Simulation summary

At the r²SCAN level, a Zn atom (bonded to 4 O; 3.89 Å from the defect) at an O vacancy (charge 0; the missing O was bonded to 1 In and 2 Ga; nearest metals Ga at 1.5 Å, Ga at 1.7 Å, In at 2.4 Å, In at 3.2 Å and Ga at 3.6 Å) in a-InGaZnO4 model prepared by cooling at 3 K/ps (remark: such values missed their lab check; a learned potential made the glass) shows an electric quadrupole interaction constant C_Q(⁶⁷Zn) of 22.2 MHz and a η (EFG) of 0.87.